Computed values

Calculations on Te5S in C2 (temperature: 300, bands: hse06, carriers: holes, doping: 19) with phonons at Γ and the response to a field (r²SCAN+rVV10) yield a DC dielectric constant specified in the AMSET settings of 34.7 and an effective polar optical phonon energy ħω_po of 14 meV.
With r²SCAN, we obtain for TaIrGe in F-43m a density ρ of 13.82 g/cm3, a decomposition energy (negative if stable) of -190 meV atom⁻¹ and an E_coh of 7.02 eV atom⁻¹.
With r²SCAN, we obtain for ZnTeO3 in Pnma a density ρ of 6.54 g/cm3, a decomposition energy (negative if stable) of 65 meV atom⁻¹ and an E_coh of 3.71 eV atom⁻¹. In the lab, ZnTeO3 (Pbca) shows a density of 5.31 g/cm³ (experimental, not X-ray density).
With Meep, on r²SCAN with the gap of HSE06, we obtain for Bi2O2Te in Amm2 a wire grid polarizer contrast ratio at 365 nm of 44.5 dB and a 365 nm transmittance as a wire-grid polarizer of 61 %.
With PBEsol, we obtain for BaHgS2 in I4/mcm a formation energy from the elements of -1.14 eV atom⁻¹.
With HSE06, we obtain for SrCuBSe3 in P21 a static relative permittivity of 9.5.
With r²SCAN, we obtain for ZnBe31O32 in I-4m2 a net magnetic moment μ of 0.00 μB per atom.
With r²SCAN, we obtain for Pt2TiO6 in Pnnm a BTE-calculated LTC along the a axis at room temperature using r2SCAN of 6.22 W/(m K), a BTE-calculated b-direction phonon thermal conductivity κ_ph at room temperature in r2SCAN of 7.36 W/(m K), a κ_L,c(300 K) from DFT (r2SCAN) + phonon BTE of 27.09 W/(m K), a MFP below which phonons contribute 50% of κ_lat at room temperature (r²SCAN, BTE) of 45.5 nm, an average LTC at room temperature excluding isotope scattering, from r2SCAN Boltzmann transport calculations of 13.63 W/(m K) and a four-phonon (4ph) share of scattering among the phonons responsible for heat transport at room temperature from the Peierls–Boltzmann equation in r2SCAN of 8.7 %.
Calculations on Zr2NTe2 in P-3m1 with r²SCAN yield a width of the energy window where the principal components of Re ε differ in sign of 0.19 eV, a CIELAB chroma of 5, a L* value of 72, a CIELAB red–green component of 5, a colour coordinate b* of 1 and a lowest plasma energy ħω_p over all polarisations of 0.83 eV.
Calculations on ordered SiTe0.5S1.5 in C2 with r²SCAN+rVV10 yield a computed energy band gap of 2.41 eV.
Calculations on AgHgCdInS4 in Pc with r²SCAN+rVV10 yield a density ρ of 5.56 g/cm3, a decomposition energy (negative if stable) of 18 meV atom⁻¹ and an E_coh of 3.05 eV atom⁻¹.
Calculations on Sr3YO4 in C2/m with r²SCAN+rVV10 yield a shear modulus of 71 GPa and an E of 175 GPa.
Calculations on HgZn2Sb3 in Pbca with r²SCAN yield a formation energy from the elements of -0.02 eV atom⁻¹.
Calculations on Be2GeS4 in I-42m with r²SCAN+rVV10 yield a shear modulus of 48 GPa and an E of 116 GPa.
Calculations on MgTiV2O8 in P-1 with r²SCAN+U yield a formation energy from the elements of -2.69 eV atom⁻¹.
With HSE06, we obtain for sphene (CaTiSiO5) in C2/c a computed energy band gap of 4.72 eV.